First-principles data

* (100)-oriented ZnRh2Mg2 surface (space group P4/mbm), 12.9 Å thick film: r²SCAN γ_surf 1.7 J m⁻²
* (0001)-oriented AlFe2 surface (space group P-3m1), 12.7 Å thick film: LDA WF 4.2 eV